DFT results

MgIn2HfO6 (space group No. 148) / GGA-PBEsol / static dielectric constant κ 18.2